Calculated properties

Task: estimate the HSE result for the N_B–Be_B complex in hexagonal boron nitride (at the measured lattice, charge 0, spin 1/2, about Cs symmetry, nucleus: N with 1 N at 1.40 Å and 2 B at 1.46 to 1.51 Å, 1.4 Å from the atom with the most spin).
Answer: ¹⁴N principal hyperfine coupling constant (smallest in magnitude) -5.12 MHz, intermediate-magnitude principal value of the ¹⁴N hyperfine tensor -5.53 MHz, largest-magnitude principal component of the nitrogen-14 hyperfine interaction 9.40 MHz and core-polarization contribution to the ¹⁴N isotropic hyperfine coupling constant -3.80 MHz

Q: What does HSE give for Hf on Al's site next to Ti on Al's site in wurtzite AlN (space group P63mc) (charge -1, spin 3/2, about C1 symmetry, nucleus: N with 4 Al at 1.87 to 1.92 Å, 3.53 Å from the atom with the most spin) (remark: the ground state is unsure)?
A: The ¹⁴N principal hyperfine coupling constant (smallest in magnitude) is 4.29 MHz, the intermediate-magnitude principal value of the ¹⁴N hyperfine tensor is 4.33 MHz, the largest-magnitude principal component of the nitrogen-14 hyperfine interaction is 5.72 MHz and the core-polarization contribution to the ¹⁴N isotropic hyperfine coupling constant is -0.28 MHz.

Task: estimate the HSE result for Ge on Ga's site next to interstitial N in wurtzite GaN (space group P63mc) (charge +1, spin 1/2, about C1 symmetry, nucleus: N with 1 N at 1.33 Å and 2 Ga at 1.89 to 1.90 Å, part of the defect and with the most spin).
Answer: ¹⁴N principal hyperfine coupling constant (smallest in magnitude) -6.30 MHz, intermediate-magnitude principal value of the ¹⁴N hyperfine tensor -7.57 MHz, largest-magnitude principal component of the nitrogen-14 hyperfine interaction 77.7 MHz and core-polarization contribution to the ¹⁴N isotropic hyperfine coupling constant -28.0 MHz

Q: What does HSE give for Sc_Si in β-silicon nitride (charge 0, spin 1/2, about Cs symmetry, nucleus: N with 2 Si at 1.74 Å and 1 Sc at 2.06 Å, with the most spin)?
A: The ¹⁴N principal hyperfine coupling constant (smallest in magnitude) is -11.1 MHz, the intermediate-magnitude principal value of the ¹⁴N hyperfine tensor is -11.5 MHz, the largest-magnitude principal component of the nitrogen-14 hyperfine interaction is 88.9 MHz and the core-polarization contribution to the ¹⁴N isotropic hyperfine coupling constant is -33.1 MHz.